First-principles data

Task: estimate the r2SCAN result for Tl2Te3 (C2/c).
Answer: high-frequency dielectric constant ε∞ (r2SCAN) 17.78